[r2SCAN+rVV10] MoGaSbSe5 in P-3: ΔHf = -0.5 eV/atom